DFT results

YAg in Pm-3m by r2SCAN -> net magnetic moment 0.00 μB per atom
TlAgV₂O₄(PO₄)₂ in P-1 by HSE06 -> net magnetic moment 0.00 μB per atom
BaSrZnTeO₆ in P4₂/nnm by r2SCAN+rVV10 -> net magnetic moment 0.00 μB per atom
Mn₃Al₂Si₄ in C2 by r2SCAN -> net magnetic moment 0.00 μB per atom